Simulation summary

Compound	Case	Method	Result
Mn at the (11-22)[1-100] symmetric tilt grain boundary in hcp Ru	substituting for Ru, 4.23 solute atoms per nm²	LDA	moment on the Mn solute atom 1.86 Bohr magnetons
gaseous InCl(OMe)⁻	singlet, anion of: chloro(methoxo)indium	ωB97X-D3(BJ)	zero-point vibrational energy 1.115 eV; lowest normal-mode frequency (harmonic) 64 cm-1; largest harmonic wavenumber 3017 cm-1